Calculated properties

crystal; system; theory; remark; result
bare germanium (001) wafer surface, 2×1 reconstructed; "reaction PH3(g) → PH2* + H* (dissociative adsorption; PH2 goes to the Ge atom and H to the P atom) at the two atoms of one dimer (bare Ge and bare P), 2.56 nm² cell"; r²SCAN+rVV10; not checked against measurements; energy change on going from the separated reactants to the product -1.31 eV
a-Al2O3 slab with 7.2 surface OH per nm²; "reaction O-H* + Hf(NMe2)4 → O-Hf(NMe2)3* + HNMe2 (Hf(NMe2)4 = tetrakis(dimethylamido)hafnium) at a full inhibitor layer of acetylacetone (enol) (bound by Hacac + OH* → C5H7O2* + H2O; 3.6 per nm²), less one molecule per cell,, 1.11 nm² cell"; HSE06-D3(BJ)//r²SCAN+rVV10; "not checked against measurements; one patch of a glass that a learned potential made; the slab has a lower form"; reaction energy to the adsorbed products, relative to the separated reactants 0.47 eV
Cu2O(100) with 5.6 bridging OH per nm² (a model of copper's native oxide); reaction O-H* + Ru(cymene)(chd) → O-Ru(chd)(cymene·H)* (Ru(cymene)(chd) = (1,3-cyclohexadiene)(p-cymene)ruthenium), 1.43 nm² cell; rev-vdW-DF2//r²SCAN+rVV10; not checked against measurements; reaction energy to the adsorbed products, relative to the separated reactants 0.30 eV
bare Ru(0001); "reaction [C6H15O3Si]* + HfI4 → I* + [C6H15O3Si]HfI3* at a full inhibitor layer of trimethoxy(propyl)silane (bound by Si(nPr)(OMe)3 → SiC6H15O3* + ½ H2; 1.9 per nm²), 1.57 nm² cell"; r²SCAN+rVV10; "not checked against measurements; other bonds change too"; reaction energy to the adsorbed products, relative to the separated reactants -3.06 eV
dissociation Al(C2H5)2(acac)* → Al(C2H5)2* + acac* on the Al/Rh-terminated RhAl(110) surface; acac: acetylacetonate; optB88-vdW//rev-vdW-DF2; this method puts whole depositions too far uphill; ΔE_r (each adsorbed species calculated separately) 0.86 eV
amorphous Si2N2O with 1.7 NH2, 3.4 OH and 3.4 NH per nm²; etch step (*NH)2(*O)Si(OH) + HF(g) → (*NH)2(*O)SiF + H2O(g) (HF replacing OH, with a neighbouring group of the surface as the proton's relay), at the Si that starts bonded to O at 1.62, O at 1.66, N at 1.70 and N at 1.73 Å, whose 1.62 Å bond breaks, 1.18 nm² cell; rev-vdW-DF2//r²SCAN+rVV10; "not checked against measurements; its edge-sharing tetrahedra may be unusually reactive; one patch of a glass that a learned potential made; one site of one small amorphous model; the surface is metastable, as it has a lower form"; ΔE_rxn with reactants and products at infinite separation -0.25 eV
the reaction Ru(Me-amd)2* → Ru(CH3NC(CH3)NCH2)(Me-amd)* + H* on Ru/Si-terminated CsCl-type RuSi(110); Me-amd: N,N'-dimethylacetamidinate; RPBE//rev-vdW-DF2; this method puts whole depositions too far uphill; ΔE_r (each adsorbed species calculated separately) 0.59 eV
clean Mo(110) surface; "reaction MoOCl4 → MoOCl3* + Cl* at a full inhibitor layer of trimethoxy(propyl)silane (bound by Si(nPr)(OMe)3 → SiC5H13O2* + CH2O* + ½ H2; 2.0 per nm²), less one molecule per cell,, 1.54 nm² cell"; r²SCAN+rVV10; not checked against measurements; reaction energy to the adsorbed products, relative to the separated reactants -7.64 eV
CH3CH(C)NCHCNCCH(ads) → CH3CH(C)NCHCNC(ads) + CH(ads) on Ni(111); -; rev-vdW-DF2; not checked against measurements; ΔE_r (each adsorbed species calculated separately) -0.23 eV
Si(001)-(2×1) with SB steps having rebonded edges and H passivation away from the reaction site; reaction Ge2H6(g) → GeH3* + GeH3* (dissociative adsorption) at the two atoms of the upper terrace's last dimer (bare Si and bare Si), 4.73 nm² cell; RPBE//r²SCAN+rVV10; "not checked against measurements; other bonds change too; the product isn't quite the equation's"; energy change on going from the separated reactants to the product -0.61 eV
surface reaction c-C6(ads) → chain-C6(ads) on Mo3Si(110) with Si termination; chain-C6: a chain of bare carbon atoms, ring-C6: a ring of bare carbon atoms; r²SCAN+rVV10//rev-vdW-DF2; not checked against measurements; ΔE_r (each adsorbed species calculated separately) -1.03 eV
reaction Mo(N(CH3)2)* → Mo(CH3NCH2)* + H* on Mo/N-terminated β-Mo2N(001); -; rev-vdW-DF2; this method puts whole depositions too far uphill; ΔE_r (each adsorbed species calculated separately) -0.11 eV
a-Ta2O5 slab with 4.7 surface OH per nm²; reaction O-H* + Mo(cht)(CO)3 → O-Mo(CO)3(cht·H)* (Mo(cht)(CO)3 = tricarbonyl(cycloheptatriene)molybdenum), 1.27 nm² cell; optB88-vdW//r²SCAN+rVV10; "not checked against measurements; one patch of a glass that a learned potential made; the slab has a lower form"; reaction energy to the adsorbed products, relative to the separated reactants -1.02 eV
pristine (100) surface of TiN; "reaction [C4H9S]* + MoCl5 → Cl* + [C4H9S]MoCl4* at a full inhibitor layer of butanethiol (bound by BuSH → C4H9S* + ½ H2; 5.6 per nm²), 1.78 nm² cell"; r²SCAN+rVV10; "not checked against measurements; in the adsorbed product the ligand only bridges to the surface; other bonds change too; the reference layer relaxed to a lower form"; reaction energy to the adsorbed products, relative to the separated reactants 0.03 eV
dissociation of adsorbed CH2CHCH2 into adsorbed CH2CCH2 and H on Cu(111); -; r²SCAN+rVV10//rev-vdW-DF2; not checked against measurements; ΔE_r (each adsorbed species calculated separately) 0.82 eV
surface reaction CHNH_ads → HCN_ads + H_ads on IrAl(110), Al/Ir termination; -; RPBE//rev-vdW-DF2; not checked against measurements; ΔE_r (each adsorbed species calculated separately) 0.34 eV
a-SiO2 slab with 4.1 surface OH per nm²; "reaction O-[C3H9Si]* + HfCp(NMe2)3 → O-Hf(C5H5)(NMe2)2* + [C3H9Si]NMe2 (HfCp(NMe2)3 = (cyclopentadienyl)tris(dimethylamido)hafnium) at a full inhibitor layer of (dimethylamino)trimethylsilane (bound by SiMe3(NMe2) + H* → SiC3H9* + C2H7N; 2.8 per nm²), 1.45 nm² cell"; rev-vdW-DF2//r²SCAN+rVV10; "not checked against measurements; one patch of a glass that a learned potential made; the slab has a lower form"; "reaction energy to the adsorbed products, relative to the separated reactants -0.04 eV; reaction energy between isolated reactants and isolated products -0.12 eV"
the reaction SiF3I* → SiF2I* + F* on Si/Ti-terminated C54-TiSi2(131) (axes a < b < c); -; optB88-vdW//rev-vdW-DF2; not checked against measurements; ΔE_r (each adsorbed species calculated separately) -1.89 eV
otherwise H-covered diamond(001)-2×1; "reaction CH3* → CH2* + H* (decomposition of an adsorbed fragment; the group's H moves to a surface C atom that is bonded to its site) at the two atoms of one dimer (C-CH3 and bare C), 1.01 nm² cell"; ωB97M-V//r²SCAN+rVV10; not checked against measurements; net energy change on reaction, ΔE -0.28 eV
otherwise H-covered Ge(110); reaction GaCl3(g) → GaCl2* + Cl* (dissociative adsorption) at two bonded surface atoms (bare Ge and bare Ge), 1.36 nm² cell; r²SCAN+rVV10; not checked against measurements; energy change on going from the separated reactants to the product -2.06 eV
chlorine transfer from adsorbed CH3Cl to the Si-terminated HfSi(210) surface (b < c < a setting) to form adsorbed CH3; -; rev-vdW-DF2; not checked against measurements; ΔE_r (each adsorbed species calculated separately) -1.32 eV
reaction Al(CH3CH(CH2)CH3)3* → Al(CH3CH(CH2)CH3)2* + CH3CH(CH2)CH3* on Al-terminated Al3Ta(110); -; RPBE//rev-vdW-DF2; this method puts whole depositions too far uphill; ΔE_r (each adsorbed species calculated separately) -0.38 eV
reaction hfac* + O* → CF3C(O)CC(CF3)O* + OH* on Ir(211); hfac: hexafluoroacetylacetonate; RPBE//rev-vdW-DF2; not checked against measurements; ΔE_r (each adsorbed species calculated separately) -0.12 eV
bare silicon (001) wafer surface, 2×1 reconstructed; "reaction GeCl2(g) → GeCl2* (addition to dangling bonds; the Ge atom bridges the two sites) at the two atoms of one dimer (bare Ge and bare Ge), 2.36 nm² cell"; RPBE//r²SCAN+rVV10; not checked against measurements; energy change on going from the separated reactants to the product -0.37 eV